Simulation summary

According to GFN1-xTB (tight binding), P substituting for Ge in Ge2SiC [P-4m2] (1 in 16) has a density of states within about 0.4 eV of the Fermi level of 0.156 states/eV per atom.
At the r²SCAN level, the point defect In_Nb in Ta3NbO8 [P4/mmm] (site fraction 1/4) shows a density of states within about 0.4 eV of the Fermi level of 0.312 states/eV per atom.
According to DFT-LDA, Ti3ZrSi3Ge [Pm] (biaxially strained by +2.4% in the ordered crystal's own (001) plane) has a density of states within about 0.4 eV of the Fermi level of 0.440 states/eV per atom.
According to DFT-LDA, the neutral point defect V_Cu (8-fold site) in Cu5Ca [P6/mmm] (36 atoms/cell) has a density of states within about 0.4 eV of the Fermi level of 0.402 states/eV per atom.
At the GGA-PBEsol level, the neutral point defect V_Si in fluorite-type cobalt disilicide (24 atoms/cell) shows a density of states within about 0.4 eV of the Fermi level of 0.438 states/eV per atom.
At the r²SCAN level, AlMoB MAB phase shows a density of states within about 0.4 eV of the Fermi level of 0.203 states/eV per atom.
According to GGA-PBEsol, TaHfN2 [Amm2] has a density of states within about 0.4 eV of the Fermi level of 0.317 states/eV per atom.
At the DFT-LDA level, the point defect Na_Sr in CaSrC2As4 [Pmmm] (site fraction 1/4) shows a density of states within about 0.4 eV of the Fermi level of 0.219 states/eV per atom.
At the DFT-LDA level, Au substituting for Co (site 1 of 2) in Co3NiSi8 [Cmmm] (1 in 6) shows a density of states within about 0.4 eV of the Fermi level of 0.209 states/eV per atom.
According to DFT-LDA, orthorhombic CoTe2 [Pnnm] has a density of states within about 0.4 eV of the Fermi level of 0.772 states/eV per atom and a largest spin moment on one atom of 0.001 μB.
At the DFT-LDA level, the point defect O_N (site 1 of 2) in B3N2P [P3m1] (5.56% O substitution) shows a density of states within about 0.4 eV of the Fermi level of 0.068 states/eV per atom.
At the optB88-vdW level, Nb2InScS4Se4 [Cm] shows a density of states within about 0.4 eV of the Fermi level of 0.265 states/eV per atom.
At the optB86b-vdW level, an ultrathin sheet of WTiS2Se2 shows a density of states within about 0.4 eV of the Fermi level of 0.470 states/eV per atom.
According to GGA-PBE, the point defect Si_As (site 2 of 2) in TiP-type zirconium monoarsenide (site fraction 1/16) has a density of states within about 0.4 eV of the Fermi level of 0.366 states/eV per atom.
At the r²SCAN level, Ni2ScSi2 [I4/mmm] shows a density of states within about 0.4 eV of the Fermi level of 0.610 states/eV per atom.
According to GGA-PBEsol, InPd2Sr2 [C2/c] has a density of states within about 0.4 eV of the Fermi level of 0.470 states/eV per atom.
According to r²SCAN, the point defect Zr_Hf in Hf2CN [R-3m] (site fraction 1/14) has a density of states within about 0.4 eV of the Fermi level of 0.206 states/eV per atom.
At the GGA-PBEsol level, the point defect C_N (next to 2 Mo and 4 Ti) in MoTi4N5 [C2/m] (site fraction 1/15) shows a density of states within about 0.4 eV of the Fermi level of 0.398 states/eV per atom.
At the GGA-PBE level, the point defect O_N in TaTiCN [R3m] (25% O substitution) shows a density of states within about 0.4 eV of the Fermi level of 0.320 states/eV per atom.
According to SCAN, Ta substituting for Hf in hcp Hf [P63/mmc] (1 in 36) has a density of states within about 0.4 eV of the Fermi level of 0.853 states/eV per atom.
According to GGA-PBE, the neutral point defect V_Nb in NbScH2 [Pmmm] (32 atoms/cell) has a density of states within about 0.4 eV of the Fermi level of 0.479 states/eV per atom.
At the GGA-PBE level, the neutral point defect V_B (site 1 of 2) in HfMgB4 [Pmmm] (24 atoms/cell) shows a density of states within about 0.4 eV of the Fermi level of 0.227 states/eV per atom.
According to DFT-LDA, HgRh2Li4Si [R3m] has a density of states within about 0.4 eV of the Fermi level of 0.384 states/eV per atom.
According to GGA-PBE, WHfN2 [P-6m2] has a density of states within about 0.4 eV of the Fermi level of 0.185 states/eV per atom.
At the r²SCAN level, Mg2Sn [P-62m] shows a density of states within about 0.4 eV of the Fermi level of 0.404 states/eV per atom.
At the r²SCAN+SOC level, Ag substituting for Pt in pyrite-type PtBi2 [Pa-3] (25% Ag) shows a density of states within about 0.4 eV of the Fermi level of 0.406 states/eV per atom.
According to r²SCAN, zirconium trialuminide [C2/m] has a density of states within about 0.4 eV of the Fermi level of 0.244 states/eV per atom.
At the GGA-PBE level, PbTaS2 [P63/mmc] shows a density of states within about 0.4 eV of the Fermi level of 0.323 states/eV per atom.
At the rev-vdW-DF2 level, Nb substituting for Pt (site 2 of 3) in Pt3Se4Te2 [P3m1] (1 in 12) shows a density of states within about 0.4 eV of the Fermi level of 0.339 states/eV per atom.
According to AM05, LiCa [P4/mmm] has a density of states within about 0.4 eV of the Fermi level of 0.917 states/eV per atom, a Drude plasma energy (mean over directions) of 5.376 eV, a Drude plasma energy (in the basal plane) of 5.375 eV, a Drude plasma energy (along c) of 5.377 eV, a resistivity times mean free path, ρλ (mean over directions) of 11.17 10⁻¹⁶ Ω m² and a resistivity times mean free path, ρλ (in the basal plane) of 11.18 10⁻¹⁶ Ω m².
According to DFT-LDA, the point defect Cl_S (next to 3 Mo) in MoTiS4 [P-6m2] (site fraction 1/16) has a density of states within about 0.4 eV of the Fermi level of 0.260 states/eV per atom.
At the revPBE level, Al5Ag2 [R-3m] (remark: doubtful) shows a density of states within about 0.4 eV of the Fermi level of 0.358 states/eV per atom.